crystal; space group; theory; D(E) averaged from about 0.4 eV below to about 0.4 eV above E_F [states/eV per atom]
TiNbCN; No. 119; revPBE; 0.347